First-principles data

[HSE06] zinc-blende boron arsenide, Au at the B position, 1 of 27 replaced (remark: doubtful: it includes the strain energy of another functional's geometry): substitution energy = 4.03 eV
[r2SCAN+rVV10] TaSn2PtSe8 [P3m1]: density of electronic states g(E) within roughly 0.4 eV on either side of the Fermi level = 0.199 states/eV per atom
[LDA] lutetium pyrogermanate [C2/m, No. 12], neutral Lu vacancy defect, 33-atom supercell: total spin magnetic moment of the cell = 3 μ_B, highest spin moment of any atom = 0.297 μ_B
[HSE06] Sc5ZrP6 [C2/m, No. 12] (remark: doubtful): density of electronic states g(E) within roughly 0.4 eV on either side of the Fermi level = 0.163 states/eV per atom
[rVV10] TiPt2S5Se [P3m1, No. 156], I at the Se position, 1 of 4 replaced: density of electronic states g(E) within roughly 0.4 eV on either side of the Fermi level = 0.303 states/eV per atom
[MACE-MPA-0+D3(BJ) (machine-learned potential)] W4S6TeSe [Pm, No. 6]: GH = 29.96 GPa, polycrystalline Young's modulus (Hill) = 78.00 GPa, highest phonon frequency at q = 0 for the cell used in the calculation = 424.2 1/cm, formation energy referenced to the P2/m phases of W2S3Se and W2S3Te = 2.320 meV per atom, Poisson's ratio (Hill) = 0.302
[GGA-PBEsol] CaVB4 [P6/mmm, No. 191], neutral B vacancy defect, 24-atom supercell: density of electronic states g(E) within roughly 0.4 eV on either side of the Fermi level = 0.374 states/eV per atom
[rev-vdW-DF2] HfWN [P3m1], neutral Hf vacancy, 27-atom cell, from the pure elements (remark: doubtful: it includes the strain energy of another functional's geometry): ΔEf = 3.28 eV